First-principles data

crystal & space group & system & functional & result \\
\hline
V3O5F & Pc & - & r2SCAN+U+rVV10 fit to orders, mean field & T$_{C}$^MFA (total-energy mapping) 248 K \\
vanadium(II) iodide & Pnma & transition: Curie & r2SCAN+rVV10 fit to orders, mean field & T$_{C}$^MFA (total-energy mapping) 79 K \\
Ac2CoMnO6 & C2/m & - & r2SCAN+U fit to orders, mean field & T$_{C}$^MFA (total-energy mapping) 483 K \\
MnFe$_{2}$Cl$_{7}$ & P$\bar{1}$ & transition: Curie & r2SCAN+rVV10 fit to orders, mean field & T$_{C}$^MFA (total-energy mapping) 594 K \\
KMn$_{2}$CrO$_{6}$ & Cmcm & transition: Curie & r2SCAN+U fit to orders, mean field & T$_{C}$^MFA (total-energy mapping) 97 K \\
Sr2MnUO6 & R-3 & - & r2SCAN+U fit to orders, mean field & T$_{C}$^MFA (total-energy mapping) 44 K \\
Ba$_{3}$MnFe$_{2}$O$_{9}$ & P6$_{3}$mc & transition: Curie & r2SCAN fit to orders & T$_{C}$^MFA (total-energy mapping) 222 K; Curie–Weiss temperature Θ$_{CW}$ from exchange parameters fitted to magnetic orderings -2 K; width of the magnon spectrum from mapping the energies of magnetic orders onto a spin model 69 meV; spin stiffness D (fit to magnetic orderings) 111 meV Å² \\
calcite-type vanadium(III) borate & R$\bar{3}$c & transition: Curie & r2SCAN+U fit to orders, mean field & T$_{C}$^MFA (total-energy mapping) 79 K \\
MgCoMnF$_{6}$ & Cmmm & transition: Curie & r2SCAN+U fit to orders & T$_{C}$^MFA (total-energy mapping) 62 K; Curie–Weiss temperature Θ$_{CW}$ from exchange parameters fitted to magnetic orderings -30 K; width of the magnon spectrum from mapping the energies of magnetic orders onto a spin model 15 meV; spin stiffness D (fit to magnetic orderings) 19 meV Å² \\
Ni4Mn5F18 & P321 & transition: Curie & r2SCAN+U fit to orders & T$_{C}$^MFA (total-energy mapping) 116 K; Curie–Weiss temperature Θ$_{CW}$ from exchange parameters fitted to magnetic orderings -85 K; width of the magnon spectrum from mapping the energies of magnetic orders onto a spin model 39 meV; spin stiffness D (fit to magnetic orderings) 67 meV Å² \\
CrVO$_{3}$(OH) & Pm & - & r2SCAN+U+rVV10 fit to orders, mean field & T$_{C}$^MFA (total-energy mapping) 211 K \\
manganic fluoride & C2/c & transition: Curie & r2SCAN+U fit to orders, mean field & T$_{C}$^MFA (total-energy mapping) 216 K \\
RbCrF$_{3}$ & P3$_{1}$21 & transition: Curie & r2SCAN+U fit to orders, mean field & T$_{C}$^MFA (total-energy mapping) 135 K \\
Rb$_{2}$CrI$_{4}$Br & I4mm & transition: Curie & r2SCAN+U fit to orders, mean field & T$_{C}$^MFA (total-energy mapping) 6 K \\
MnVO$_{4}$ & I4$_{1}$md & transition: Curie & r2SCAN+U fit to orders & T$_{C}$^MFA (total-energy mapping) 330 K; Curie–Weiss temperature Θ$_{CW}$ from exchange parameters fitted to magnetic orderings 164 K; width of the magnon spectrum from mapping the energies of magnetic orders onto a spin model 235 meV; spin stiffness D (fit to magnetic orderings) 108 meV Å² \\
CrVF$_{6}$ & R$\bar{3}$ & transition: Curie & r2SCAN+rVV10 fit to orders, mean field & T$_{C}$^MFA (total-energy mapping) 62 K \\